Calculated properties

ωB97M-V//ωB97X-D3(BJ) gives the gas-phase dissociative electron attachment e⁻ + MoO2Cl2(NMe3) → MoOCl2(NMe3) + O⁻ (remark: not checked against measurements; a ground state's spin is unsure) a thermodynamic threshold energy at 0 K of 3.78 eV. B2GP-PLYP-D3(BJ)//ωB97X-D3(BJ) predicts that the electron-induced dipolar dissociation of gaseous Si3H8 into H⁻ and SiH(SiH3)2⁺ (remark: not checked against measurements) has a thermodynamic threshold energy at 0 K of 10.37 eV. ωB97M-V//ωB97X-D3(BJ) gives the gas-phase ion-pair formation e⁻ + AlMe(iBu) → Al(iBu)⁺ + CH3⁻ + e⁻ (remark: not checked against measurements) a thermodynamic threshold energy at 0 K of 8.94 eV. ωB97M-V//ωB97X-D3(BJ) predicts that the gas-phase dissociative ionization e⁻ + Ti(MeCp)I3 → Ti(MeCp)I2⁺ + I + 2 e⁻ (remark: not checked against measurements) has a thermodynamic threshold energy at 0 K of 9.55 eV. PBE0-D3(BJ)//ωB97X-D3(BJ) predicts that the gas-phase dissociative ionization e⁻ + SnOF → SnF⁺ + O + 2 e⁻ (remark: not checked against measurements) has a thermodynamic threshold energy at 0 K of 10.69 eV. r2SCAN-D4//ωB97X-D3(BJ) gives the gas-phase dissociative electron attachment e⁻ + SnCl2(OtBu) → SnCl(OtBu)⁻ + Cl (remark: not checked against measurements) a thermodynamic threshold energy at 0 K of 0.87 eV. ωB97M-V//ωB97X-D3(BJ) gives dissociative electron ionisation of an isolated WCl4(NH2) molecule into WCl4⁺, neutral NH2 and 2 outgoing electrons (remark: not checked against measurements) a thermodynamic threshold energy at 0 K of 11.30 eV. B2GP-PLYP-D3(BJ)//ωB97X-D3(BJ) gives SiF(NH2)⁻ formation by electron attachment to gas-phase SiF2(NH2) with loss of a neutral fluorine atom (remark: not checked against measurements) a thermodynamic threshold energy at 0 K of 4.88 eV. PBE0-D3(BJ)//ωB97X-D3(BJ) gives the gas-phase dissociative electron attachment e⁻ + InMe(OSiH3) → InMe + SiH3O⁻ (remark: not checked against measurements) a thermodynamic threshold energy at 0 K of -0.37 eV. B2GP-PLYP-D3(BJ)//ωB97X-D3(BJ) gives dissociative electron attachment to gas-phase HfF2(NH2) forming NH2⁻ and HfF2 (remark: not checked against measurements; the spin-orbit correction may lower a closed shell slightly too much) a thermodynamic threshold energy at 0 K of 3.77 eV. CCSD(T)//ωB97X-D3(BJ) predicts that gas-phase negative ion formation via e⁻ + SiH2FI → SiH2F + I⁻ (remark: not checked against measurements) has a thermodynamic threshold energy at 0 K of 0.31 eV. CCSD(T)//ωB97X-D3(BJ) gives the gas-phase ion-pair formation e⁻ + MeNO2 → NO2⁻ + CH3⁺ + e⁻ (parent molecule: nitromethane) (remark: not checked against measurements) a thermodynamic threshold energy at 0 K of 10.09 eV. CCSD(T)//ωB97X-D3(BJ) predicts that the gas-phase DI channel e⁻ + GaFBr → 2e⁻ + GaF⁺ + Br (remark: not checked against measurements) has a thermodynamic threshold energy at 0 K of 11.88 eV. PBE0-D3(BJ)//ωB97X-D3(BJ) predicts that the gas-phase dissociative ionization e⁻ + Ta(NtBu)(NMe2)2 → Ta(NMe2)2⁺ + NtBu + 2 e⁻ (remark: not checked against measurements; a ground state's spin is unsure) has a thermodynamic threshold energy at 0 K of 11.49 eV. r2SCAN-D4//ωB97X-D3(BJ) gives the W(CO)4(OH2)⁻ + CO⁺ ion-pair channel of gas-phase W(CO)5(OH2) under electron impact (remark: not checked against measurements) a thermodynamic threshold energy at 0 K of 14.19 eV. PBE0-D3(BJ)//ωB97X-D3(BJ) predicts that the gas-phase ion-pair formation e⁻ + SnMe3(CH2SiMe3) → SnMe2(CH2SiMe3)⁺ + CH3⁻ + e⁻ (remark: not checked against measurements) has a thermodynamic threshold energy at 0 K of 8.89 eV. PBE0-D3(BJ)//ωB97X-D3(BJ) gives the gas-phase dissociative electron attachment e⁻ + Ta(NtBu)(NMe2)2 → Ta(NtBu)(NMe2)⁻ + NMe2 (remark: not checked against measurements) a thermodynamic threshold energy at 0 K of 3.36 eV. PBE0-D3(BJ)//ωB97X-D3(BJ) predicts that the gas-phase dissociative electron attachment e⁻ + NiMe → Ni + CH3⁻ (remark: not checked against measurements; the double hybrid and the other functionals disagree) has a thermodynamic threshold energy at 0 K of 2.48 eV. PBE0-D3(BJ)//ωB97X-D3(BJ) gives the electron-induced dipolar dissociation of gaseous SiF2 into F⁻ and SiF⁺ (remark: not checked against measurements) a thermodynamic threshold energy at 0 K of 10.70 eV. ωB97M-V//ωB97X-D3(BJ) gives the gas-phase ion-pair formation e⁻ + Ir(CO)(CNMe) → Ir(CNMe)⁻ + CO⁺ + e⁻ (CNMe: methyl isocyanide) (remark: not checked against measurements; unsure, as CCSD(T) disagrees; includes a large, rough spin-orbit shift) a thermodynamic threshold energy at 0 K of 15.92 eV. CCSD(T)//ωB97X-D3(BJ) gives HfCl(OH)⁻ formation through loss of neutral OH in DEA to gaseous HfCl(OH)2 (remark: not checked against measurements) a thermodynamic threshold energy at 0 K of 4.73 eV. r2SCAN-D4//ωB97X-D3(BJ) predicts that the gas-phase dissociative ionization e⁻ + LiCp → Li + Cp⁺ + 2 e⁻ (remark: not checked against measurements) has a thermodynamic threshold energy at 0 K of 11.66 eV. ωB97M-V//ωB97X-D3(BJ) predicts that dissociative ionization of gaseous ZrF(NH2) by electron impact to give ZrF + NH2⁺ + 2 e⁻ (remark: not checked against measurements; a ground state's spin is unsure) has a thermodynamic threshold energy at 0 K of 15.30 eV. r2SCAN-D4//ωB97X-D3(BJ) gives dissociative electron attachment to gas-phase Ru(CO)2(PF3) forming PF3⁻ and Ru(CO)2 (remark: not checked against measurements) a thermodynamic threshold energy at 0 K of 1.90 eV.